According to optB88-vdW on rev-vdW-DF2 geometries, an ordered monolayer of the alkyne C14H26 (R-C≡CH → RCC* + ½ H2, R = dodecyl) on bare W(110) substrate (4.72 molecules/nm², 1 per cell) (remark: this kind of calculation missed its lab check; such changes were mostly too negative; noisy by about 0.05 eV) has a work function shift ΔΦ on coating of -1.07 eV. At the DFT (r2SCAN) level, interstitial H (charge -1; with two electrons trapped on metals) in amorphous indium zinc oxide with an atomic In:Zn ratio of 1:3 (remark: not checked against measurements; a learned potential made the glass; without the cell's charged background, about 0.2 eV higher per unit of positive charge; with the core hole its sign may differ; most sites may ionize in a larger cell; some sites include a lasting rearrangement of the glass; most sites are probably less stable than at charge +1) shows an initial-state O 1s core-level shift (CLS) in binding energy versus the same atoms in the pristine host, averaged first over non-OH O within a 4 Å radius of the defect and then over 16 defect sites of -0.06 eV, a ΔBE(O 1s) (initial state, with defect minus without for the same atoms, mean over non-OH O at r ≤ 4 Å from the defect, min over 16 sites) of -0.22 eV and an initial-state ΔEB(O 1s) (mean for non-hydroxyl O within 4 Å of the defect, referenced to the same atoms in the defect-free cell, highest of 16 sites) of 0.16 eV. According to PBEsol (partly with r²SCAN force constants) + T-matrix and Boltzmann transport, the point defect H_{i} in monoclinic ZrO2 in #14 (+1 charge state, 1 × 10²⁰ defects per cm³, at 300 K within the relaxation time approximation, excluding scattering by free carriers) (remark: the same calculation in r2SCAN missed its lab check on dopants that give free carriers; the defect's scattering is probably a little low; the host's anharmonic force constants fit less well than usual) has a frequency up to which the spectral thermal conductivity integrates to 50% of κ_lat of 2.8 THz and a cutoff phonon mean free path for 50% accumulation of κ_lat of 28 nm. According to DFT (r2SCAN), an ordered alloy formed by replacing 1 out of every 6 Al atoms with Y in AlN in #186 (WZ structure, P31m Al5YN6 cell, charge state q = 0, (10-10)[-12-10] shear loading, other σij = 0) has an ε⊥ (normal to the slip plane) at shear strain γ = 21% of 2.8 %, an ε⊥ (normal to the slip plane) at shear strain γ = 24.5% of 3.5 %, an ε⊥ (normal to the slip plane) at shear strain γ = 28% of 4.0 % and an ε⊥ (normal to the slip plane) at shear strain γ = 31.5% of 4.4 %. According to r²SCAN+rVV10 with PBEsol's Born charges and ε∞, the perovskite polymorph of SrTiO3 ((111) film clamped to the lattice of SrNbO3, space group Cc, pseudocubic axes a ≤ b ≤ c, single domain at 0 K and fixed strain) (remark: this method missed its lab check; the cell is polar, so this may be a frozen ferroelectric's response; omits the quantum motion that keeps real SrTiO3 non-polar) has a lowest principal value of the static dielectric constant κ of 46.6, a principal static dielectric constant ε2 (ε1 ≤ ε2 ≤ ε3) of 61.7 and a largest principal static dielectric constant of 153. According to HSE06 at r²SCAN's lattice, the H_{i}-O_{i} associate in alpha-Al2O3 (charge -1, C1 symmetry, local vibrational mode: the highest of 5, mainly a stretch of O-H) (remark: rough, as the stretch pulls hard on its neighbours) has a harmonic wavenumber for a supercell of 80 lattice sites with single-k-point sampling of 3019 cm-1. According to DD-RSH-CAM, Cd on Ge's site in zinc-blende GeSi in F-43m (remark: a charge may not be stable) has a minimum stable charge state of -2 e. According to optB88-vdW//rev-vdW-DF2, Ru(OH)F4* → RuOF4* + H* on Ru(0001) (remark: the same calculation in rev-vdW-DF2 missed its lab check) has a forward activation barrier from the adsorbed reactant of 0.97 eV. According to ωB97M-V/C-PCM//B3LYP-D4, the acidic hydrolysis of Si(SiH3)3–F (a cluster model for Si after halogen-based etching) at its Si–F bond by H3O⁺ in water (reactants plus 3 explicit H2O, etchant conc. 1 M, direct non-adduct route) (remark: this method missed its lab check; a structure keeps a stray imaginary mode; rough, as its top isn't a saddle; probably too high, as the hydronium must stay beside the bond) has a Gibbs free energy barrier at 25 °C (largest rise from the reactants or any preceding minimum) of 106.8 kJ mol⁻¹ and a per-bond log10 TST rate (rate in s⁻¹) for 1 M etchant at T = 25 °C of -5.9. At the ωB97M-V/SMD//B3LYP-D4 level, the SiH2(OH)-Si(OH)3 + CH3CO3H reaction (aqueous Si-Si oxidation, cluster model of Si) (stepwise oxidative pathway, 1 M etchant, 3 added explicit waters) (remark: this method missed its lab check) shows an electronic energy ΔE of the prereaction complex referenced to the free reactants of -55.3 kJ mol⁻¹, an electronic energy of the Si–O bond-forming first transition state with respect to the separated reactants of 0.4 kJ mol⁻¹, an electronic energy of the intermediate relative to the separated reactants (with the bond whole) of -15.7 kJ/mol, an electronic energy of the second transition state relative to the separated reactants (Si-O forms, Si-Si breaks and O-O breaks) of -11.2 kJ/mol and an electronic energy of the product complex relative to the isolated reactants of -653.4 kJ mol⁻¹. According to LAK on r²SCAN geometries, a Zn atom (bonded to 4 O at 1.96 to 2.05 Å) in amorphous oxide with a metal composition of In:Ga:Zn = 1:3:6 (pristine, quenched model 1) (remark: such values missed their lab check; a learned potential made the glass) has a ⁶⁷Zn quadrupolar coupling constant C_Q of -18.7 MHz. At the RPBE//rev-vdW-DF2 level, H2 dissociation (H2* → 2 H*) on Rh(111) with 2.5 preadsorbed Cp ligands per nm² (periodic surface cell of 1.57 square nanometres) (remark: the clean surface's cell may differ in width; the top lies below the separated reactants or products) shows a coverage-induced shift of the transition-state energy from its clean-surface value, both relative to the gas phase of 0.26 eV. At the LDA on r²SCAN+rVV10 geometries level, a freestanding HfO2 membrane with (011) faces and 8 cation layers, derived from the antipolar orthorhombic Pbca polymorph (top and bottom surfaces each with 3 H2O added per 72 Å², Miller indices of the 10.0 × 5.2 × 5.0 Å cell) (remark: the same calculation in r2SCAN+rVV10 missed its lab check) shows a surface energy σ (mean of both faces, relative to the crystal and free H2O at 0 K) of 0.51 J/m² and an integral adsorption energy per H2O, starting from the uncovered film (negative for exothermic uptake) of -2.341 eV. At the optB88-vdW//rev-vdW-DF2 level, SiH4* → SiH3* + H* on Mo(110) already carrying 6.2 × 10¹⁴ Br adatoms/cm² (periodic surface cell of 1.12 square nanometres) (remark: the same calculation in rev-vdW-DF2 missed its lab check on clean surfaces' barriers; an adsorbed state may be short-lived; it may split as it lands) shows a forward activation barrier from the adsorbed reactant of 0.08 eV. At the hybrid DFT (HSE06) level, the point defect Ge_{i} in MgO (in the lowest-lying minimum on its diffusion path) (remark: not checked against measurements) shows a lowest principal value of the force dipole tensor at defect charge q = 0 (positive when it dilates the crystal) of 33.5 eV, a middle principal value of the elastic dipole tensor Pij at q = 0 (positive = expands the crystal) of 33.5 eV and a largest eigenvalue of the defect force-dipole tensor at charge 0 (positive when the defect expands the lattice) of 48.5 eV. At the r²SCAN-D4/SMD//B3LYP-D4 level, aqueous Si–Si hydrolysis of the silicon model cluster SiH2(OH)–SiH2OH (in neat water with 3 additional explicit waters, associative route) (remark: this method missed its lab check; in ωB97M-V/SMD it lies below a neighboring minimum, so is no barrier from that side) shows a relative Gibbs free energy of TS1 (Si-O bond forming and 2 H transfers, 25 °C, separated reactants set to zero) of 67.4 kJ mol⁻¹. According to DFT (r2SCAN), the Σ73 (981)[-111] symmetric tilt grain boundary in fcc Cu (remark: not checked against measurements; a lower structure may exist; the work of separation may be too high; may not be converged; may depend on the cell's size) has a work of separation of the interface of 3.22 J/m². At the PBEsol + dilute-defect thermodynamics level, the point defect Si_{i} in ZrSi2 in #63 (remark: not checked against measurements) shows a low-temperature effective formation energy at exact stoichiometry of 2.97 eV. According to DFT (r2SCAN), P21/m AuAl(010) roughened by 0.5 monolayer of its own atoms on random lattice sites (mean of 2 samples, 160 Å² surface cell, cell with β = 92°) (remark: not checked against measurements; a wider cell would probably scatter more) has a k∥-conserving fraction of electron reflection of 0.45 and an interband share of electron reflection of 0.52. According to DFT-LDA, anatase-phase TiO2 in which 1 La and 1 Sb replace Ti atoms in a cell of 8 formula units (stress-free P1 structure, lowest-energy arrangement identified, parent anatase axes, a ≤ b) (remark: not checked against measurements) has an a-axis lattice constant of 3.744 Å, a unit-cell edge length b of 3.831 Å, a c-axis lattice constant of 10.363 Å, a volume per formula unit of 37.15 Å3 and a maximum lattice angle deviation from 90° of 0.8 deg. According to a collision-limit estimate on PBE0-D3(BJ), the gas-phase reaction [GaEtCl2]2 → 2 GaEtCl2 (remark: not checked against measurements) has an upper-bound log10 k(p→∞) at 200 °C, with k in s⁻¹ of 8.0, an upper-bound log10 k(p→∞) at 300 °C, with k in s⁻¹ of 10.1 and an upper-bound log10 k(p→∞) at 400 °C, with k in s⁻¹ of 11.5. According to HSE06-D3(BJ)//r²SCAN+rVV10, the etch step (*Si)SiH2F + HF(g) + H2O(g) → *SiH + H2O(g) + SiH2F2(g) (HF breaking the last Si-Si back bond, with H2O as the proton's relay) on Si(111), with one H on each top Si atom (1.15 nm² cell) (remark: not checked against measurements) has a coadsorption energy E_coads of both reactant molecules (negative = bound) of -0.77 eV, a ΔE (separated reactants → separated products) of -1.03 eV, a reaction energy before product desorption (relative to isolated reactants) of -1.49 eV and a ΔE_des for removal of both gas-phase products of 0.46 eV. At the LC-ωPBE-D3(BJ)/SMD//B3LYP-D4 level, the aqueous oxidation of the Si-Si bond of SiH(OH)-Si on an edge of a ten-atom cage cut from silicon and capped with H, as on a (100) face (a cluster model of silicon) by peracetic acid (stepwise oxidative pathway, 1 M etchant, 3 added explicit waters) (remark: this method missed its lab check; a lower path may exist) shows a Gibbs free energy barrier at 25 °C (largest rise from the reactants or any preceding minimum) of 99.5 kJ mol⁻¹ and a per-bond log10 TST rate (rate in s⁻¹) for 1 M etchant at T = 25 °C of -4.6. At the rev-vdW-DF2//r²SCAN+rVV10 level, the reaction Hf(NMe2)4 → C8H23HfN4* + H* (by C-H scission; Hf(NMe2)4 = tetrakis(dimethylamido)hafnium) at a full inhibitor layer of aniline (bound by aniline → C6H6N* + ½ H2; 2.0 per nm²) on clean cobalt (0001) surface (1.47 nm² periodic slab model) (remark: not checked against measurements; the inhibitors move aside, over an unknown barrier) shows a reaction energy before product desorption, relative to the separated reactants of -0.44 eV. At the PBE0-D3(BJ)//ωB97X-D3(BJ) level, gaseous RhCp(CO)(NMe3) (name: carbonyl(cyclopentadienyl)(trimethylamine)rhodium) (remark: not checked against measurements) shows an ionisation energy (vertical) of 6.19 eV, an adiabatic ionization energy of 5.99 eV, an adiabatic electron affinity of 0.13 eV and an anion vertical detachment energy of 1.25 eV. At the ωB97M-V//ωB97X-D3(BJ) level, the gas-phase dissociation CrOCl2⁻ → CrOCl + Cl⁻ (remark: not checked against measurements) shows an E_diss at 0 K of 3.02 eV. According to LAK + Boltzmann transport with a constant mean free path, MoNiP in P-62m (r2SCAN structure) (remark: not checked against measurements) has an orbital MR (B ⊥ I, Bλ = 100 T nm, three-axis average) of 0.77 %, an orbital MR (B ⊥ I, Bλ = 1000 T nm, three-axis average) of 22 %, a longitudinal orbital MR ratio [ρ(B) − ρ(0)]/ρ(0) at Bℓ = 100 T nm, three-axis mean of 0.27 % and a longitudinal orbital MR ratio [ρ(B) − ρ(0)]/ρ(0) at Bℓ = 1000 T nm, three-axis mean of 5.6 %. At the r²SCAN+rVV10 level, a surface O atom (bonded to Ir, and to C and Al of the adsorbate; 0.9 Å above the adsorbate-free surface's top heavy atom) beside reacted AlHMe2 (split into CH3Al (on Ir and O), H (on Ir) and CH3 (on O)) on Ir(111)-(2×2) with 0.25 ML of O in fcc sites (coverage 0.98 × 10¹⁴ cm⁻²) (remark: other products may be lower) shows an O-Ir bond distance of 2.15 Å, an O–C(ads) bond length of 1.42 Å and an O–Al(ads) bond length of 1.80 Å. According to transition-state theory on r²SCAN+rVV10, the reaction O-H* + MoCl5 → O-MoCl4* + HCl at a full inhibitor layer of butanethiol (bound by BuSH + OH* → C4H9S* + H2O; 3.1 per nm²) on OH-terminated amorphous Ta2O5 (4.7 OH nm⁻²) (cell footprint 1.27 nm², gas pressure set to 10 Pa) (remark: not checked against measurements; from a constrained structure, not a true saddle; one patch of a glass that a learned potential made; other bonds change too; the reference layer relaxed to a lower form; the slab has a lower form; with estimated vibrations) has a log10 of the net rate per site in s⁻¹ at 250 °C, for this reaction in the absence of competing ones of 3.6, a log10 of the net rate per site in s⁻¹ at 400 °C, for this reaction in the absence of competing ones of 2.9 and a log10 of the net rate per site in s⁻¹ at 550 °C, for this reaction in the absence of competing ones of 2.4. At the HSE06 ΔSCF on r²SCAN+rVV10 geometries level, a surface Ga atom (bonded to 4 O, and to N of the adsorbate; 0.7 Å below the adsorbate-free surface's top heavy atom) beside intact adsorbed HfCp(NMe2)3 on amorphous InGaZnO4 with 6.9 OH per nm² (coverage 0.86 per nm²) (remark: its lab check passed, but had no case like this; one small patch, and a learned potential made the glass; the surface is metastable, as it has a lower form) shows a Ga 2p3/2 BE shift from the substrate signal of 0.06 eV. According to hybrid DFT (HSE06), the Mg_{Si}-O_{N} associate in beta-Si3N4 in #176 (charge 0, spin 1/2, on the N site with 3 Si at a mean 1.74 Å, about C1 symmetry, nucleus: Si with 4 N at 1.73 to 1.74 Å, 3.34 Å from the atom with the most spin) (remark: the isotropic part lacks core polarization) has a smallest-magnitude principal value of the ²⁹Si hyperfine tensor of 3.01 MHz, a ²⁹Si A-tensor principal component of second-largest magnitude of 4.40 MHz and a largest-magnitude principal value of the ²⁹Si hyperfine tensor of 4.54 MHz. According to DFT-LDA, tetragonal (P42/nmc) HfO2 with Al on 6.25% of the cation sites, compensating vacancies on 1.56% of the O sites and uncompensated vacancies on 3.12% of the O sites (stress-free, one quasi-random Hf30Al2O61 cell) (remark: not checked against measurements; the tetragonal cell is distorted, and is tetragonal only on average) has a computed Eg (counting any defect levels) of 1.31 eV.